First-principles data

formula, case, functional, remark, result
"amorphous multicomponent oxide with In, Ga and Zn cations in a mole ratio of 2:1:1", "O atom (bonded to 1 In, 1 Ga and 1 Zn; 2.94 Å from the defect) at an O vacancy (charge 0; the missing O was bonded to 2 In and 2 Zn; nearest metals Zn at 1.6 Å, In at 1.9 Å, In at 2.2 Å, Zn at 2.4 Å and In at 3.5 Å)", DFT (r2SCAN), such values missed their lab check; a learned potential made the glass, nuclear quadrupole coupling constant C_Q of ¹⁷O 4.84 MHz; η (EFG) 0.39
amorphous InGaZnO4 (cooled at 270 K/ps), "O atom (bonded to 1 In and 2 Ga; 2.24 Å from the defect) at an O vacancy (charge 0; the missing O was bonded to 1 In, 2 Ga and 1 Zn; nearest metals In at 1.2 Å, Ga at 1.7 Å, Ga at 2.3 Å, Zn at 2.6 Å and In at 3.6 Å)", HSE06 on r2SCAN geometries, such values missed their lab check; a learned potential made the glass, nuclear quadrupole coupling constant C_Q of ¹⁷O 5.45 MHz
"amorphous multicomponent oxide with In, Ga and Zn cations in a mole ratio of 3:1:2", "O atom (neighbours Ga at 1.88 Å (which has 4 O), In at 2.20 Å (5 O), In at 2.25 Å (6 O), In at 2.33 Å (5 O); 2.71 Å from the defect) at an O vacancy holding one H (charge +1; as H on metal; the missing O was bonded to 3 In; nearest metals In at 2.0 Å, In at 2.0 Å, In at 2.2 Å, Ga at 3.5 Å and Zn at 3.7 Å)", DFT (r2SCAN), such values missed their lab check; a learned potential made the glass, nuclear quadrupole coupling constant C_Q of ¹⁷O -2.49 MHz; η (EFG) 0.80